* amorphous InGaZnO4 of low density (4.75 g/cm³), Ga atom (neighbours O at 1.84, 1.86, 1.91 and 1.94 Å; nearest metal Ga at 2.81 Å; 3.99 Å from the defect) at an O vacancy (charge +1; the missing O was bonded to 1 Ga and 2 Zn; nearest metals Ga at 1.8 Å, Zn at 2.6 Å, Zn at 2.8 Å, In at 3.0 Å and Ga at 3.7 Å): LAK on r2SCAN geometries (remark: a learned potential made the glass; this form is never the stable one in HSE06) s-orbital spin population in the atom's PAW sphere 0.001 electrons, α minus β p-electron population in the atom's PAW sphere -0.001 electrons, d-orbital spin population in the atom's PAW sphere 0.002 electrons